First-principles data

Calculations on Fe6Al2PN (C2/m) with HSEsol yield a largest spin moment on one atom of 3.152 μB.
With HSE06+D3(BJ), we obtain for Hf2S3Se (Pm) a calculated band gap of 1.56 eV.
With revTPSS, we obtain for high-pressure clinoenstatite (MgSiO3) (C2/c) (+1% biaxial strain in the (100) plane) a calculated smallest direct gap of 4.913 eV. In experiments on unstrained MgSiO3 (enstatite, Pbca), the band gap is 8.8 eV (300 K, normal-incidence specular reflectance).
With hybrid DFT (HSE06), we obtain for MgGe3S2Se2 (R-3m) a calculated band gap of 0.77 eV.
Calculations on Pd2Cu7Sn3 (P3m1) with SevenNet-0 (machine-learned potential) yield a formation energy of -0.11 eV per atom.
Calculations on AgSb2Br12 (P-1) with vdW-DF2 yield a volume of 34.1 Å³ per atom.
With hybrid DFT (HSE06), we obtain for Na6CrFeSi2C2O14 (Pm) (shear strain of +0.75% between the [010] and [100] directions) (remark: not the ground state) a mean distance to the nearest neighbour of 1.693 Å, a shortest distance from C to its first shell of neighbours of 1.262 Å and a longest distance from C to its first shell of neighbours of 1.290 Å.
Calculations on WTi2Ge2Si4 (C2/m) with PET-MAD-S 1.6 (machine-learned potential) yield a bulk modulus of 136 GPa.
With M06-2X, we obtain for Zr2PtS6 (P-31m) ((0001) plane strained biaxially by +2%, remaining dimensions unchanged) a calculated band gap of 4.38 eV.
With PET-MAD-S 1.6 (machine-learned potential), we obtain for Ga6AsSb5 (C222) a shear modulus (Hill average) of 31.34 GPa, a Young's modulus (Hill average) of 78.03 GPa, a Poisson's ratio (Hill average) of 0.245, a Vickers hardness (empirical estimate) of 4.732 GPa, a longitudinal speed of sound in a polycrystal of 4.114 km/s and a transverse speed of sound in a polycrystal of 2.391 km/s.
With hybrid DFT (HSE06), we obtain for AgRhSe2 (R-3m) (at the lattice parameters of NaRhSe2) a calculated band gap of 0.62 eV.
Calculations on Ag3CuBr8 (R-3m) (P = 4 GPa) with DFT (r2SCAN) yield a change in volume of -7.231 %.